Simulation summary

Q: What does PBE give for ordered InI0.5Br0.5 (Amm2) (3 + 3 superlattice)?
A: The calculated band gap is 0.88 eV.

Q: What does HSE06@PBE give for W2S3Se (P3m1)?
A: The calculated band gap is 1.27 eV.

Task: estimate the PBE+D3(BJ) result for a 2D slab of ZnIn2S4 (two layers, turned 180°, S over Zn).
Answer: calculated band gap 0.00 eV

Task: estimate the PBEsol result for ordered Na0.5Li0.5Ta0.5Nb0.5O3 (R3) (1 + 1 superlattice).
Answer: calculated band gap 3.13 eV

Task: estimate the non-SCC DFTB+LJ (tight binding) result for a 2D slab of MoS2 (two layers, parallel, S over S).
Answer: calculated band gap 2.08 eV

Q: What does PBE+D3(BJ) give for a sheet of AsSbSe2Te (two layers, parallel, Se over Se)?
A: The calculated band gap is 0.46 eV.

Q: What does LDA give for a sheet of PbGeSe2Te (two layers, parallel, Se over Te)?
A: The calculated band gap is 0.00 eV.

Task: estimate the WC result for Mg2PI (R3m).
Answer: calculated band gap 1.12 eV